r²SCAN gives an atomically thin sheet of tetragonal tungsten(VI) sulfide (WS3) in P4/ncc, no. 130 (2L) a conduction band minimum below the vacuum level of 4.7 eV.
PBE predicts that the (111) surface of antifluorite K2PtCl6 in Fm-3m (5.8 Å film) has a conduction band minimum below the vacuum level of 4.6 eV.
TPSS predicts that an atomically thin sheet of tin platinum sulfide SnPtS4 has a conduction band minimum below the vacuum level of 4.8 eV.
PBEsol predicts that the (110) rutile germanium(IV) oxide surface in P4_2/mnm, no. 136 (12.5 Å thin film) has a conduction band minimum below the vacuum level of 6.4 eV.